Computed values

amorphous InGaZnO4 (cooled at 270 K/ps), O atom (bonded to 3 In and 1 Ga; 2.77 Å from the defect) at an O vacancy holding one H (charge -1; as H on metal; the missing O was bonded to 2 In and 1 Ga; nearest metals Zn at 1.5 Å, In at 1.9 Å, Zn at 2.1 Å, Zn at 2.6 Å and Ga at 3.0 Å) by r2SCAN meta-GGA (remark: not checked against measurements; a learned potential made the glass; metals trap two of the electrons, and in HSE06 such forms are almost never as stable as charge +1; includes a lasting rearrangement of the glass; without the cell's charged background, about 0.2 eV higher per unit of positive charge; with the core hole its sign may differ) → initial-state chemical shift of the O 1s binding energy from its mean in the defect-free film 0.41 eV, initial-state O 1s core-level shift (CLS) from the same atom's binding energy in the pristine structure 0.01 eV
β-phase Si3N4(0001) covered by 6.0 OH and 6.0 NH per nm², reaction OH* + EtOH → OEt* + H2O (EtOH = ethanol), 1.50 nm² cell by HSE06-D3(BJ)//r²SCAN+rVV10 (remark: r2SCAN+rVV10 missed its lab check on barriers; the slab has a lower form) → reaction barrier from the adsorbed state 2.24 eV, apparent activation energy relative to the separated reactants 1.50 eV
the reaction NH2* + O* → NH* + OH* on Ru(10-15) by optB88-vdW//rev-vdW-DF2 (remark: not checked against measurements) → surface reaction energy ΔE, each adsorbate in its own cell 0.39 eV
Si(100)-2×1:Cl, with a single Cl on every dimer atom, reaction HfCl4 → HfCl4 (which only trades Cl with the surface, and is left with no bond to it), 1.18 nm² cell, gas at 10 Pa by transition-state theory on r²SCAN+rVV10 (remark: this method missed its lab check on sticking probabilities; a product has no bond to the surface, and might desorb; the product can fall back, so it assumes a further step that takes 1 s) → log10 of the net turnover frequency in s⁻¹ at 150 °C, neglecting competing reactions -9.4, log10 of the net turnover frequency in s⁻¹ at 250 °C, neglecting competing reactions -9.9, log10 of the net turnover frequency in s⁻¹ at 350 °C, neglecting competing reactions -10.3, log10 of the net turnover frequency in s⁻¹ at 450 °C, neglecting competing reactions -10.5
gas-phase dissociative ionization e⁻ + HfF4(NMe3) → HfF4 + NMe3⁺ + 2 e⁻ by ωB97M-V//ωB97X-D3(BJ) (remark: not checked against measurements) → 0 K thermochemical threshold energy 8.97 eV
methylated a-SiO2 representing SiOCH, with surface densities of 2.8 nm⁻² for Si-CH3 and 1.4 nm⁻² for OH, reaction O-H* + RuO4 → O-RuO3(OH)*, 1.45 nm² cell by optB88-vdW//r²SCAN+rVV10 (remark: r2SCAN+rVV10 missed its lab check on barriers; a lower, reacted state exists; one patch of a glass that a learned potential made; the slab may have a lower form) → reaction barrier from the adsorbed state 1.38 eV
bare HfO2(-111) slab of the monoclinic polymorph, reaction HfCp(NMe2)3 → Hf(C5H5)(NMe2)2* + NMe2* (dissociative adsorption), 1.31 nm² cell by ωB97M-V//r²SCAN+rVV10 (remark: r2SCAN+rVV10 missed its lab check on barriers; a higher saddle may lie on the way; a more strongly bound state lies off this path; the saddle covers only a later part of the step; the saddle may be that of another motion) → energy barrier measured from the adsorbed state 0.96 eV, overall activation energy, largest rise from any state to a later one 0.96 eV
amorphous oxide with a metal composition of In:Ga:Zn = 1:3:2, O atom (bonded to 1 Ga and 3 Zn; to 1 Ga and 2 Zn without the defect; 3.43 Å from the defect) at an O vacancy (charge +2; the missing O was bonded to 1 In, 1 Ga and 1 Zn; nearest metals Zn at 2.4 Å, In at 2.5 Å, Ga at 2.8 Å, Zn at 3.1 Å and Zn at 3.3 Å) by HSE06 on r²SCAN geometries (remark: such values missed their lab check; a learned potential made the glass) → ¹⁷O quadrupole coupling constant (C_Q) -2.85 MHz
tetragonal molybdenum disilicide (MoSi2) (I4/mmm), freestanding [001]-oriented nanowire, 0.63 nm in diameter,, 18 atoms per repeat, as Mo6Si12 by PBEsol on rescaled r²SCAN geometries → Fermi-level DOS per atom 0.883 states/(eV atom)
the reaction SiH3CH2CHCH2* → SiH2CH2CHCH2* + H* on Si-terminated IrSi(011) (axes b < a < c) by optB88-vdW//rev-vdW-DF2 (remark: the same calculation in rev-vdW-DF2 missed its lab check; a pose with a barely broken bond is lower; it probably has a faster way to split) → forward barrier Ea,fwd, referenced to the adsorbed reactant 0.38 eV
solid W(dmamp)2(NtBu)2, molecular crystal, space group P-1, 2 formula units per primitive cell by rev-vdW-DF2 (remark: this method missed its lab check on differences between like compounds; this functional's sublimation energies depend on the pseudopotentials) → electronic sublimation energy (no vibrational corrections) 132.0 kJ/mol, heat of sublimation at 298 K 128.2 kJ/mol, cohesive energy of the crystal relative to unrelaxed molecules 144.8 kJ/mol, single-molecule energy change on optimisation in vacuo from the solid-state geometry -12.8 kJ/mol
clean (110) surface of molybdenum, O atom (in MoO2; bonded to Mo, and to 3 Mo of the surface) of the adsorbed product of the step MoO2Cl* → MoO2* + Cl* (earlier: MoO2Cl2 dissociates at its bond to Cl), coverage 0.89 per nm² by r²SCAN ΔSCF on r²SCAN+rVV10 geometries (remark: not checked against measurements; the product may have lower forms) → O 1s BE shift (after adding the work function of the surface without adsorbates, reference: O attached to Mo in MoO2Cl2 vapor) -2.91 eV, O 1s BE shift, initial-state part (adsorbate-free surface WF added, reference: O bonded to Mo in gas-phase MoO2Cl2) 0.01 eV, final-state contribution to the O 1s core-level shift relative to O bonded to Mo in gas-phase MoO2Cl2, with the work function of the adsorbate-free surface added -2.92 eV
oxygen vacancy in a TiN(001)/a-Ta2O5/TiN(001) electrode stack, 9.0 Å from the electrode's outer plane at interface 1, in the amorphous Ta2O5, at a site bonded to 3 Ta, 8.6×10¹³ per cm² by r2SCAN meta-GGA (remark: one site in one model; only metastable here; the oxide holds a little charge at the Fermi level) → formal charge state of the defect at the electrode's EF 0.00 e
clean TiN(100) vs. amorphous Si3N4 (4.3 NH2/nm², 4.3 NH/nm²), initial uptake of tricarbonyl(trimethylenemethane)ruthenium after the inhibitor methanethiol (100 Pa; a layer with a one-molecule gap in each cell wherever it stays), precursor at 10 Pa by transition-state theory on rev-vdW-DF2//r²SCAN+rVV10 (no better than guessing on published processes) (remark: this method missed its lab check on sticking probabilities; first steps on ideal surfaces, not a film's selectivity; one patch of a glass that a learned potential made; the limits are for a further step that takes 1 s or no time; the slab has a lower form; this approach missed its lab check on selectivity; uptake on TiN(100) is rough) → lower bound of log10 of the TiN(100)-to-Si3N4 uptake-rate ratio at 150 °C -16.4, lower bound of log10 of the TiN(100)-to-Si3N4 uptake-rate ratio at 250 °C -13.6, lower bound of log10 of the TiN(100)-to-Si3N4 uptake-rate ratio at 350 °C -11.7, upper-bound log10 uptake-rate ratio TiN(100)/Si3N4 at 150 °C -11.2, upper-bound log10 uptake-rate ratio TiN(100)/Si3N4 at 250 °C -8.1, upper-bound log10 uptake-rate ratio TiN(100)/Si3N4 at 350 °C -7.1
bare Ir(111), surface Ir atom (bonded to 9 Ir, and to I of the adsorbate; level with the adsorbate-free surface's top heavy atom; one of 6 alike) beside reacted TiI4 (split into I2Ti (on Ir) and 2 × I (on Ir)), coverage 0.98 per nm² by r²SCAN on r²SCAN+rVV10 geometries (remark: other products may be lower) → atoms-in-molecules (AIM) charge on Ir in the ground state -0.05 e, final-state Bader charge of Ir, including the core-hole charge -0.20 e, spread of the Ir 4f7/2 initial-state shifts across like atoms (highest minus lowest) 0.10 eV
aqueous [Hg(NH3)3(H2O)2]²⁺, trigonal bipyramidal, singlet by ωB97M-V/SMD//B3LYP-D4 with 12 explicit outer waters → total IAO charge on the outer water molecules 0.26 e
surface reaction RuO(ads) → Ru(ads) + O(ads) on Al-terminated RuAl(100) by harmonic transition-state theory on rev-vdW-DF2 (remark: this method missed its lab check on barriers; the program warned about an electronic state) → lg(k_fwd/s⁻¹) at 200 °C 7.6, lg(k_fwd/s⁻¹) at 300 °C 8.6, lg(k_fwd/s⁻¹) at 400 °C 9.3, log10 of the reverse rate constant in s⁻¹ at 300 °C, per site at unit coverages 4.4
gaseous Rh(MeCp)(CO)2, name: dicarbonyl(methylcyclopentadienyl)rhodium by ωB97M-V//ωB97X-D3(BJ) → C 2p character of the added electron's orbital in the geometry-optimised anion 40 %, Rh 4d character of the added electron's orbital in the geometry-optimised anion 33 %, C 2s character of the added electron's orbital in the geometry-optimised anion 12 %, O 2p character of the added electron's orbital in the geometry-optimised anion 8 %, added-electron orbital character not attributable to occupied free-atom shells (geometry-optimized anion) 6 %, rms radius of the added electron's orbital at the anion equilibrium geometry 2.2 Å
clean (111) surface of Rh, reaction TiCl4 → TiCl3* + Cl* (dissociative adsorption), 0.99 nm² cell by rev-vdW-DF2//r²SCAN+rVV10 (remark: not checked against measurements; its electronic state is in doubt; r2SCAN+rVV10's magnetism here may be an artefact) → E_ads of the unreacted molecule (negative = bound) -2.34 eV, energy of the product relative to the separated reactants -2.43 eV
cubic Al2Ca (Fd-3m), interstitial Al by DFT (PBEsol) (remark: not checked against measurements) → defect formation energy (effective), E_f^eff, for the on-stoichiometry crystal at 300 °C 2.98 eV
single Ni adatom on monolayer MoS2 under 1.5% of biaxial tension by r²SCAN+rVV10 → nearest-neighbor S distance at the lowest-energy site 2.11 Å, height above the topmost atom of the clean surface at the most stable adsorption site 0.94 Å, Bader charge in the most favourable adsorption site 0.42 e, abs(ms) of the adatom from Hirshfeld partitioning, lowest-energy adsorption site 0.00 μB
gas-phase dissociation AlH(SMe)⁻ → Al(SMe) + H⁻ by ωB97M-V//ωB97X-D3(BJ) (remark: not checked against measurements) → fragmentation energy at 0 K 2.47 eV
ZnS (F-43m), coherent twin boundary on (111), a rotation twin, under 3% tensile strain along the plane's normal, counting the work against that constant stress by r2SCAN meta-GGA → normal displacement across the fault (positive for expansion) 0.006 Å, electron potential-energy step across the fault, towards the cation face 0.008 eV
rutile-structured TiO2 with Lu-for-Ti and F-for-O substitutions (1 and 1, respectively, per 8-f.u. supercell), lowest arrangement found, stress-free, space group Imm2, the ideal rutile cell's axes a ≤ b by PBEsol on r²SCAN+rVV10 geometries (remark: not checked against measurements) → average BEC of F along a -1.57 e, average Z*bb(F) -1.57 e, average Born effective charge of F along the c axis -1.79 e, average BEC of O along a -2.90 e, average Z*bb(O) -2.90 e, average Born effective charge of O along the c axis -3.45 e